Computed values

1. Heusler TaRu$_{2}$Al: GGA-PBEsol volume per atom 14.4 Å3/atom
2. Al$_{2}$PAs [#156]: GGA-PBEsol volume per atom 21.7 Å3/atom
3. Sc$_{3}$RuAg$_{2}$ [#123], +1% uniaxial strain along [001]: HSEsol volume per atom 18.4 Å3/atom
4. Heusler FeCo$_{2}$Ge, -0.8% uniaxial strain along [111]: GGA-PBEsol volume per atom 11.2 Å3/atom